DFT results

Task: estimate the DFT (r2SCAN) result for a-Hf–Zr–Ta–Ti–O (9.6 at.% Hf, 9.6 at.% Zr, 8.9 at.% Ta, 3.8 at.% Ti and 68.2 at.% O) (remark: a learned potential made the glass).
Answer: dielectric constant κ (static) 20.2

Task: estimate the DFT (r2SCAN) result for a-In₁₆.₆Ga₁₅.₅Sn₆.₆O₆₁.₃ (remark: a learned potential made the glass).
Answer: dielectric constant κ (static) 14.8

Task: estimate the DFT (r2SCAN) result for a-La–Pb–Te–O (18.7 at.% La, 9.9 at.% Pb, 11.1 at.% Te and 60.2 at.% O) (remark: a learned potential made the glass).
Answer: dielectric constant κ (static) 17.8

Task: estimate the DFT (r2SCAN) result for a-Ta–La–Al–O (23.5 at.% Ta, 3.7 at.% La, 3.4 at.% Al and 69.4 at.% O) (remark: a learned potential made the glass).
Answer: dielectric constant κ (static) 17.3

Q: What does DFT (r2SCAN) give for a-Sn–Al–Zn–Hf–O (23 at.% Sn, 6.1 at.% Al, 4.7 at.% Zn, 2.2 at.% Hf and 64.1 at.% O) (remark: a learned potential made the glass)?
A: The dielectric constant κ (static) is 15.4.

Q: What does DFT (r2SCAN) give for a-Si–Zn–O (26.2 at.% Si, 10.7 at.% Zn and 63.1 at.% O) (remark: a learned potential made the glass)?
A: The dielectric constant κ (static) is 5.32.

Q: What does DFT (r2SCAN) give for a-Ta–Ti–O (18.7 at.% Ta, 11.5 at.% Ti and 69.8 at.% O) (remark: a learned potential made the glass)?
A: The dielectric constant κ (static) is 22.2.

Task: estimate the DFT (r2SCAN) result for a-GeAsTeSe (atomic ratio Ge:As:Te:Se = 24:10:42:24) (remark: a learned potential made the glass).
Answer: dielectric constant κ (static) 17.6

Q: What does DFT (r2SCAN) give for a-SiB₀.₀₈₁C₀.₃₇₁N₀.₁₆₁ (ρ = 2.486 g/cm³) (remark: a learned potential made the glass)?
A: The dielectric constant κ (static) is 14.8.

Q: What does DFT (r2SCAN) give for amorphous Si92B8 oxynitride with 80% N (remark: a learned potential made the glass)?
A: The dielectric constant κ (static) is 7.66.

Q: What does DFT (r2SCAN) give for amorphous Sn58Ga30W12 oxide (remark: a learned potential made the glass)?
A: The dielectric constant κ (static) is 13.8.

Q: What does DFT (r2SCAN) give for amorphous Al36Si29Ge25Li10 oxide (remark: a learned potential made the glass)?
A: The dielectric constant κ (static) is 6.15.

Q: What does DFT (r2SCAN) give for a-In₃₁.₂Sn₇.₃O₆₁.₅ (remark: a learned potential made the glass)?
A: The dielectric constant κ (static) is 15.7.

Task: estimate the DFT (r2SCAN) result for a-In₁₅.₄Sn₁₂.₇Ga₉.₄O₆₂.₅ (remark: a learned potential made the glass).
Answer: dielectric constant κ (static) 14.6

Task: estimate the DFT (r2SCAN) result for a-Sn–In–W–O (16.4 at.% Sn, 15.3 at.% In, 3.1 at.% W and 65.2 at.% O) (remark: a learned potential made the glass).
Answer: dielectric constant κ (static) 15.4

Q: What does DFT (r2SCAN) give for a-GeSeS (atomic ratio Ge:Se:S = 17:16:67) (remark: a learned potential made the glass)?
A: The dielectric constant κ (static) is 5.54.

Q: What does DFT (r2SCAN) give for amorphous Al40Zn34In26 oxide (remark: a learned potential made the glass)?
A: The dielectric constant κ (static) is 11.3.

Task: estimate the DFT (r2SCAN) result for amorphous Ti55Zr45 oxide (remark: a learned potential made the glass).
Answer: dielectric constant κ (static) 25.4

Task: estimate the DFT (r2SCAN) result for a-B–Mg–O (28.7 at.% B, 14.1 at.% Mg and 57.2 at.% O) (remark: a learned potential made the glass).
Answer: dielectric constant κ (static) 6.25

Q: What does DFT (r2SCAN) give for a-Al–Nb–Hf–Si–O (18 at.% Al, 10.1 at.% Nb, 4.9 at.% Hf, 1.7 at.% Si and 65.3 at.% O) (remark: a learned potential made the glass)?
A: The dielectric constant κ (static) is 12.7.

Q: What does DFT (r2SCAN) give for a-Al–Zn–O (33.3 at.% Al, 8.3 at.% Zn and 58.3 at.% O) (remark: a learned potential made the glass)?
A: The dielectric constant κ (static) is 8.61.

Task: estimate the DFT (r2SCAN) result for a-Hf–Ta–O (24 at.% Hf, 8 at.% Ta and 68 at.% O) (remark: a learned potential made the glass).
Answer: dielectric constant κ (static) 19.4

Task: estimate the DFT (r2SCAN) result for a-Al–La–O–N (23.9 at.% Al, 20.3 at.% La, 34.6 at.% O and 21.2 at.% N) (remark: a learned potential made the glass).
Answer: dielectric constant κ (static) 19.1

Task: estimate the DFT (r2SCAN) result for amorphous Si62Zr22Ca16 oxynitride with 55% N (remark: a learned potential made the glass).
Answer: dielectric constant κ (static) 12.4

Q: What does DFT (r2SCAN) give for a-Ta–Ge–Nb–Ti–O (18.5 at.% Ta, 7.2 at.% Ge, 2.1 at.% Nb, 2.1 at.% Ti and 70.1 at.% O) (remark: a learned potential made the glass)?
A: The dielectric constant κ (static) is 17.1.

Q: What does DFT (r2SCAN) give for a-GaGeTeS (atomic ratio Ga:Ge:Te:S = 17:10:43:30) (remark: a learned potential made the glass)?
A: The dielectric constant κ (static) is 17.3.

Q: What does DFT (r2SCAN) give for amorphous S-Se-As-Te (28 at.% Se, 27 at.% As and 14 at.% Te, balance S) (remark: a learned potential made the glass)?
A: The dielectric constant κ (static) is 11.0.

Q: What does DFT (r2SCAN) give for a-Hf–Si–O (25 at.% Hf, 8.3 at.% Si and 66.7 at.% O) (remark: a learned potential made the glass)?
A: The dielectric constant κ (static) is 13.8.

Task: estimate the DFT (r2SCAN) result for a-Hf–Zr–Al–O (14.9 at.% Hf, 11.5 at.% Zr, 8.3 at.% Al and 65.3 at.% O) (remark: a learned potential made the glass).
Answer: dielectric constant κ (static) 18.0

Q: What does DFT (r2SCAN) give for a-Hf–Ge–O (24.7 at.% Hf, 8.7 at.% Ge and 66.7 at.% O) (remark: a learned potential made the glass)?
A: The dielectric constant κ (static) is 16.3.

Q: What does DFT (r2SCAN) give for a-Al–Ca–Si–O–N (22.4 at.% Al, 18.3 at.% Ca, 4 at.% Si, 45.9 at.% O and 9.4 at.% N) (remark: a learned potential made the glass)?
A: The dielectric constant κ (static) is 11.0.

Task: estimate the DFT (r2SCAN) result for amorphous Al80B20 oxynitride with 24% N (remark: a learned potential made the glass).
Answer: dielectric constant κ (static) 7.86